First-principles data

With a mean-field microkinetic model on r2SCAN+rVV10//rev-vdW-DF2 (worse than guessing on published processes), we obtain for thermal ALD of TiSi2 on Si-terminated C54-TiSi2(111) from Ti(N(CH3)2)4, then SiCl4, then H2 (doses: 10 Pa for 2 s then 100 Pa for 10 s then 100 Pa for 10 s, with 5 s purges) (remark: this model missed its lab check; growth from the precursor alone may be false; the model has no sink for the precursor's carbon, so any that stays limits growth; saturation is unsure, as dense layers rebuild the surface; no growth of TiSi2, with solid C favoured; that may be false, as this functional puts deposition too far uphill; not yet steady) a net Si deposition per ALD cycle at 200 °C of 0.00 atoms/nm² and a net Ti deposition per ALD cycle at 200 °C of 0.00 atoms/nm².